First-principles data

| Compound | Symmetry | System | Method | Electron potential-energy step across the fault, towards the cation face [eV] |
|---|---|---|---|---|
| SiC | F-43m | intrinsic stacking fault on (111), under 2% tensile biaxial strain in the plane | LDA on r²SCAN geometries | 0.279 |